{"compound": "Ir₂Cu", "space_group": "I4/mcm", "system": "at the lattice parameters of Al₂Cu", "method": "rev-vdW-DF2", "calculated VBM–CBM gap [eV]": 0.0}
{"compound": "Mo₂C", "space_group": "Pbcn", "method": "DFT (PBEsol)", "volume [Å³ per atom]": 12}
{"compound": "W2N", "space_group": "P42/mnm", "method": "DFT (PBEsol)", "volume [Å³ per atom]": 12}
{"compound": "Cd2Si2Sb3I3", "space_group": "Cm", "system": "on the lattice of Cd2Si2As3I3", "method": "rev-vdW-DF2", "avg. NN distance rNN [Å]": 2.807, "first-shell ⟨d⟩ at the Sb site [Å]": 2.808}
{"compound": "ZrSiC₂", "space_group": "P3m1", "method": "DFT (PBEsol)", "remark": "doubtful: the cell is unstable against strain in DFT", "elastic tensor component C11 [GPa]": 277.9, "elastic tensor component C12 [GPa]": 102.0, "elastic tensor component C13 [GPa]": 105.2, "elastic tensor component C33 [GPa]": 331.9, "elastic tensor component C44 [GPa]": -31.73}
{"compound": "CoRh₄Al₅", "space_group": "P4/m", "method": "DFT (r2SCAN)", "average DOS within approximately ±0.2 eV of the Fermi level [states/eV per atom]": 0.284}
{"compound": "GdCrGe3", "space_group": "P63/mmc", "method": "PET-OMat-S (machine-learned potential)", "elastic tensor component C44 [GPa]": 40.05, "Voigt-Reuss-Hill Poisson ratio ν_VRH": 0.304, "speed of sound (longitudinal, polycrystalline) [km s⁻¹]": 4.544, "speed of sound (shear waves, polycrystal) [km s⁻¹]": 2.411, "ΘD (elastic) [K]": 303.3}
{"compound": "Ag₂O₃", "space_group": "Fdd2", "method": "GLLB-SC", "calculated VBM–CBM gap [eV]": 1.3}